Simulation summary

At the transition-state theory on ωB97M-V//r2SCAN+rVV10 level, HfCl4 adsorbed on a full inhibitor layer of benzotriazole (bound by benzotriazole + OH* → C6H4N3* + H2O; 2.1 per nm²) on amorphous SiO2 with 4.1×10¹⁴ OH/cm² (1.45 nm² surface unit cell) (remark: not checked against measurements; one patch of a glass that a learned potential made; the slab has a lower form; with estimated vibrations) shows an Arrhenius activation energy of molecular desorption at 250 °C of 1.23 eV, a lg(k_des/s⁻¹), molecular desorption, T = 150 °C of 2.7, a lg(k_des/s⁻¹), molecular desorption, T = 250 °C of 5.5 and a lg(k_des/s⁻¹), molecular desorption, T = 350 °C of 7.4.